According to DFT (r2SCAN), TiV₂AuN [P4/mmm] has a number of electrons in occupied 3d states per Ti atom of 2.8, a normalized first moment of the occupied Ti 3d projected density of states about EF of -2.47 eV, a number of electrons in occupied 3d states per V atom of 3.8, a normalized first moment of the occupied V 3d projected density of states about EF of -2.03 eV, a number of electrons in occupied 5d states per Au atom of 9.5 and a normalized first moment of the occupied Au 5d projected density of states about EF of -5.37 eV.
At the DFT (r2SCAN) level, ZrNb₃B₄ [Pmm2] shows a number of electrons in occupied 4d states per Zr atom of 3.0, a normalized first moment of the occupied Zr 4d projected density of states about EF of -2.27 eV, a number of electrons in occupied 4d states per Nb atom of 4.1, a normalized first moment of the occupied Nb 4d projected density of states about EF of -2.56 eV, a number of electrons in occupied 2p states per B atom of 2.5 and a normalized first moment of the occupied B 2p projected density of states about EF of -3.74 eV.
According to DFT (r2SCAN), LiTiVO5 [C2/c] has a number of electrons in occupied 3d states per Ti atom of 1.9, a centre of gravity of the occupied Ti 3d states with respect to the top of the valence band of -3.04 eV, a number of electrons in occupied 3d states per V atom of 2.9, a centre of gravity of the occupied V 3d states with respect to the top of the valence band of -3.47 eV, a number of electrons in occupied 2p states per O atom of 4.8 and a centre of gravity of the occupied O 2p states with respect to the top of the valence band of -2.25 eV.
At the DFT (r2SCAN) level, 54R-ZnS [R3m] shows a number of electrons in occupied 3d states per Zn atom of 10, a centre of gravity of the occupied Zn 3d states with respect to the top of the valence band of -6.13 eV, a number of electrons in occupied 3p states per S atom of 5.2 and a centre of gravity of the occupied S 3p states with respect to the top of the valence band of -2.63 eV.
At the r2SCAN+rVV10 level, C₃H₁₀Cl₂N₂O₄ [P-1] shows a number of electrons in occupied 2p states per C atom of 3.0, a centre of gravity of the occupied C 2p states with respect to the top of the valence band of -4.57 eV, a number of electrons in occupied 1s states per H atom of 0.6, a centre of gravity of the occupied H 1s states with respect to the top of the valence band of -5.23 eV, a number of electrons in occupied 2p states per O atom of 4.7 and a centre of gravity of the occupied O 2p states with respect to the top of the valence band of -2.62 eV.
According to r2SCAN+rVV10, Li₂ZnSiTe₄ [I-4] has a number of electrons in occupied 3d states per Zn atom of 10, a centre of gravity of the occupied Zn 3d states with respect to the top of the valence band of -6.59 eV, a number of electrons in occupied 3p states per Si atom of 2.5, a number of electrons in occupied 5s states per Te atom of 1.8, a centre of gravity of the occupied Te 5s states with respect to the top of the valence band of -10.60 eV and a number of electrons in occupied 5p states per Te atom of 4.7.
According to DFT (r2SCAN), LiNbO3-type ZnGeO₃ [R3c] has a number of electrons in occupied 2p states per O atom of 5.1 and a centre of gravity of the occupied O 2p states with respect to the top of the valence band of -2.98 eV.
At the DFT (r2SCAN) level, ScMg₄Zr [Pmmm] shows a number of electrons in occupied 3d states per Sc atom of 2.1, a normalized first moment of the occupied Sc 3d projected density of states about EF of -0.95 eV, a number of electrons in occupied 4d states per Zr atom of 3.6 and a normalized first moment of the occupied Zr 4d projected density of states about EF of -1.21 eV.
According to DFT (r2SCAN), LiPaNS [R-3m] has a number of electrons in occupied 3p states per S atom of 4.9 and a centre of gravity of the occupied S 3p states with respect to the top of the valence band of -4.18 eV.
According to r2SCAN+U, Na₂Mn(CO₃)(PO₄) [P2₁/m] has a number of electrons in occupied 2p states per O atom of 5.0 and a centre of gravity of the occupied O 2p states with respect to the top of the valence band of -3.75 eV.
According to r2SCAN+rVV10, K₂AgSbS₄ [Pnn2] has a number of electrons in occupied 3p states per K atom of 6.0, a centre of gravity of the occupied K 3p states with respect to the top of the valence band of -13.51 eV, a number of electrons in occupied 4d states per Ag atom of 9.8, a centre of gravity of the occupied Ag 4d states with respect to the top of the valence band of -3.20 eV, a number of electrons in occupied 5s states per Sb atom of 1.4 and a centre of gravity of the occupied Sb 5s states with respect to the top of the valence band of -11.09 eV.
According to r2SCAN+U+rVV10, FrV₂Cl₈ [C2/m] has a number of electrons in occupied 3d states per V atom of 3.4, a normalized first moment of the occupied V 3d projected density of states about EF of -2.90 eV, a number of electrons in occupied 3p states per Cl atom of 5.4 and a normalized first moment of the occupied Cl 3p projected density of states about EF of -3.16 eV.
According to DFT (r2SCAN), Pd₆InGe [P4/mmm] has a number of electrons in occupied 4d states per Pd atom of 9.3, a normalized first moment of the occupied Pd 4d projected density of states about EF of -2.63 eV, a number of electrons in occupied 5s states per In atom of 1.1, a normalized first moment of the occupied In 5s projected density of states about EF of -5.95 eV, a number of electrons in occupied 5p states per In atom of 1.9 and a normalized first moment of the occupied In 5p projected density of states about EF of -3.63 eV.
At the r2SCAN+rVV10 level, C₂₄H₂₆N₄O₆S₂ [P-1] shows a number of electrons in occupied 2p states per C atom of 2.7, a centre of gravity of the occupied C 2p states with respect to the top of the valence band of -5.24 eV, a number of electrons in occupied 1s states per H atom of 0.6, a centre of gravity of the occupied H 1s states with respect to the top of the valence band of -6.35 eV, a number of electrons in occupied 2p states per O atom of 4.9 and a centre of gravity of the occupied O 2p states with respect to the top of the valence band of -3.76 eV.
According to r2SCAN+rVV10, C14H18Cl2N2S2 [P21/c] has a number of electrons in occupied 3p states per S atom of 4.0, a centre of gravity of the occupied S 3p states with respect to the top of the valence band of -2.11 eV, a number of electrons in occupied 3p states per Cl atom of 5.7 and a centre of gravity of the occupied Cl 3p states with respect to the top of the valence band of -0.88 eV.
According to DFT (r2SCAN), Ag₂CuTaS₄ [Pmn2₁] has a number of electrons in occupied 4d states per Ag atom of 9.8, a centre of gravity of the occupied Ag 4d states with respect to the top of the valence band of -3.44 eV, a number of electrons in occupied 3d states per Cu atom of 9.7, a centre of gravity of the occupied Cu 3d states with respect to the top of the valence band of -1.58 eV, a number of electrons in occupied 5d states per Ta atom of 3.6 and a number of electrons in occupied 3p states per S atom of 4.7.
At the DFT (r2SCAN) level, BaAl₂Si₂ [Pnma] shows a number of electrons in occupied 5p states per Ba atom of 5.9, a normalized first moment of the occupied Ba 5p projected density of states about EF of -13.99 eV, a number of electrons in occupied 3p states per Al atom of 2.1, a normalized first moment of the occupied Al 3p projected density of states about EF of -4.12 eV, a number of electrons in occupied 3p states per Si atom of 3.4 and a normalized first moment of the occupied Si 3p projected density of states about EF of -2.78 eV.
At the DFT (r2SCAN) level, BaNiSn₃ [I4mm] shows a number of electrons in occupied 5p states per Sn atom of 2.9 and a normalized first moment of the occupied Sn 5p projected density of states about EF of -2.82 eV.
According to r2SCAN+rVV10, Sr₁₂Bi₄PN₃ [Im-3m] has a number of electrons in occupied 6s states per Bi atom of 1.8, a centre of gravity of the occupied Bi 6s states with respect to the top of the valence band of -10.22 eV, a number of electrons in occupied 6p states per Bi atom of 4.8, a centre of gravity of the occupied Bi 6p states with respect to the top of the valence band of -1.72 eV, a number of electrons in occupied 3p states per P atom of 5.0 and a centre of gravity of the occupied P 3p states with respect to the top of the valence band of -1.31 eV.
At the r2SCAN+U+rVV10 level, Cu₅RhBr₁₂ [C2/m] shows a number of electrons in occupied 3d states per Cu atom of 9.6, a normalized first moment of the occupied Cu 3d projected density of states about EF of -3.53 eV, a number of electrons in occupied 4d states per Rh atom of 7.8, a normalized first moment of the occupied Rh 4d projected density of states about EF of -2.77 eV, a number of electrons in occupied 4p states per Br atom of 5.4 and a normalized first moment of the occupied Br 4p projected density of states about EF of -3.03 eV.
According to DFT (r2SCAN), Fe₆RhPd [Cmmm] has a number of electrons in occupied 3d states per Fe atom of 6.7, a normalized first moment of the occupied Fe 3d projected density of states about EF of -2.93 eV, a number of electrons in occupied 4d states per Rh atom of 8.4, a normalized first moment of the occupied Rh 4d projected density of states about EF of -3.37 eV, a number of electrons in occupied 4d states per Pd atom of 9.2 and a normalized first moment of the occupied Pd 4d projected density of states about EF of -4.36 eV.
At the DFT (r2SCAN) level, Ti₈Pt₇Al₁₅ [Imm2] shows a number of electrons in occupied 3d states per Ti atom of 3.0, a normalized first moment of the occupied Ti 3d projected density of states about EF of -1.94 eV, a number of electrons in occupied 5d states per Pt atom of 8.9, a normalized first moment of the occupied Pt 5d projected density of states about EF of -5.05 eV, a number of electrons in occupied 3p states per Al atom of 2.3 and a normalized first moment of the occupied Al 3p projected density of states about EF of -4.16 eV.
According to DFT (r2SCAN), ScMgGe [Pnma] has a number of electrons in occupied 3d states per Sc atom of 2.0, a normalized first moment of the occupied Sc 3d projected density of states about EF of -1.73 eV, a number of electrons in occupied 4s states per Ge atom of 1.6, a normalized first moment of the occupied Ge 4s projected density of states about EF of -9.08 eV, a number of electrons in occupied 4p states per Ge atom of 3.9 and a normalized first moment of the occupied Ge 4p projected density of states about EF of -2.84 eV.
According to r2SCAN+U, CaFe₂CmO₆ [P-1] has a number of electrons in occupied 3d states per Fe atom of 5.6, a centre of gravity of the occupied Fe 3d states with respect to the top of the valence band of -6.10 eV, a Cm 6d orbital occupancy per atom of 1.2, an ε_6d − E_VBM (Cm, occupied states) of -3.55 eV, a Cm 5f orbital occupancy per atom of 7.1 and an ε_5f − E_VBM (Cm, occupied states) of -1.11 eV.